Computed values

single layer SiGeTe₂ of SnS type (upper: Si and Te, lower: Ge and Te), uniform P reversal with clamped lattice, s the all-atom path length; r2SCAN+rVV10 (remark: not checked against measurements; the gap closes away from the polar form, so it's sensitive to the k-mesh; the gap closes, so it's sensitive to the k-mesh); ΔE at s = 0.08 Å relative to the starting configuration 11.9 meV per 4-atom cell; ΔE at s = 0.17 Å relative to the starting configuration 43.2 meV per 4-atom cell; ΔE at s = 0.26 Å relative to the starting configuration 75.2 meV per 4-atom cell; ΔE at s = 0.37 Å relative to the starting configuration 99.6 meV per 4-atom cell; ΔE at s = 0.46 Å relative to the starting configuration 105.0 meV per 4-atom cell